{"formula": "ordered In0.5Al0.5N", "sg": "Pna21", "xc": "DFT-r2SCAN", "K0 [GPa]": 174}
{"formula": "La2Y3Pd2", "sg": "C2/m", "xc": "DFT-r2SCAN", "K0 [GPa]": 48}
{"formula": "La2PdIn", "sg": "P4/mmm", "xc": "DFT-r2SCAN", "K0 [GPa]": 59}
{"formula": "LaSb5O12", "sg": "R-3m", "xc": "DFT-r2SCAN", "K0 [GPa]": 95}